compound  space group  theory  ħω_p [eV]  rms band velocity at the Fermi level [×10⁵ m/s]  ρλ [×10⁻¹⁶ Ω m²]  lowest plasma frequency ωp [eV]  largest principal plasma frequency [eV]  ρλ along the most favorable axis [×10⁻¹⁶ Ω m²]
Ni3Sn-type Ni3Zr  -  DFT-r2SCAN  2.44  2.67  30.8  2.15  2.92  17.7
Ni-Pd-Cu compound Ni3Pd2Cu  C2/m  DFT-r2SCAN  5.44  4.09  9.22  5.12  5.70  8.21
bismuth magnesium iridium oxide Bi2MgIrO6  P2_1/c  DFT-r2SCAN  0.46  1.07  270  0.37  0.53  215
scandium rhodium antimonide ScRh2Sb2  Pmmn  DFT-r2SCAN  3.29  4.05  19.5  2.12  4.11  11.9
scandium hafnium iron telluride Sc3Hf3FeTe2  Amm2  DFT-r2SCAN  2.56  2.78  22.4  1.62  3.73  11.1
LaIrGeSi  Cmcm  DFT-r2SCAN  4.59  6.03  14.8  2.71  5.49  10.4
gadolinium zinc germanide Gd2Zn6Ge3  P-62m  DFT-r2SCAN  1.88  4.10  61.2  1.73  2.15  50.4
platinum vanadium selenide PtVSe5  Cmcm  r²SCAN+rVV10  3.21  6.48  32.8  0.63  4.21  20.0
calcium platinum germanide Ca10Pt7Ge3  P6_3/mcm  DFT-r2SCAN  1.17  2.66  103  1.04  1.38  75.5
nickel gallium silicide Ni2GaSi3  C222_1  DFT-r2SCAN  4.82  8.93  19.5  3.54  5.44  15.9
Sn2GeAsP2  Fmm2  DFT-r2SCAN  6.82  12.5  13.9  2.66  8.14  9.73
BaZn2Ge2  I4/mmm  DFT-r2SCAN  3.35  7.93  36.3  2.67  3.64  32.0
Ag-Au-Zn compound Ag3AuZn6  P2_1/m  DFT-r2SCAN  7.41  11.4  10.7  6.59  8.39  8.69
iridium silicide Ir3Si  I4/mcm  DFT-r2SCAN  2.56  2.33  19.5  2.42  2.80  18.5
Ba-Ir-Pt-Sn compound Ba2IrPtSn4  Amm2  DFT-r2SCAN  4.02  6.46  20.4  3.08  4.46  16.9
Sr-Ca-Au-Sn compound Sr2CaAu4Sn3  P-4m2  DFT-r2SCAN  3.96  5.90  19.5  3.89  4.08  19.2
Nb-Ni-Ga compound Nb2Ni9Ga  P4/mmm  DFT-r2SCAN  2.22  1.83  20.6  1.68  2.44  16.5
Ba-Ir-Au-Bi compound BaIrAuBi2  P2_1/m  r²SCAN+rVV10  3.82  5.61  20.3  2.64  4.33  16.6
Ti6GaSb2  P-62m  DFT-r2SCAN  1.77  2.12  35.8  1.32  2.44  19.6
BaScAs  P4/nmm  r²SCAN+rVV10  2.19  2.88  32.0  1.87  2.33  27.8
Hf4MnPd15  P4/mmm  DFT-r2SCAN  3.34  6.78  31.3  2.77  3.59  26.4
Sc2W3Ge4  P21/c  DFT-r2SCAN  1.98  2.74  37.9  1.70  2.19  32.0
Ag-In-Bi compound AgIn4Bi  C2/m  DFT-r2SCAN  5.05  8.27  17.4  4.01  5.96  13.7
Y-Rh-Pd compound Y5RhPd2  Pbam  DFT-r2SCAN  2.52  2.87  24.1  1.97  3.30  15.0